TiWCo6 (space group P-6m2, #187) | DFT (PBEsol) | c33 538.5 GPa | c44 127.6 GPa | Poisson's ratio (Hill) 0.278 | polycrystalline P-wave velocity 6.545 km/s | transverse sound velocity vt of the polycrystalline aggregate 3.631 km/s | Debye temperature derived from elastic moduli 540.4 K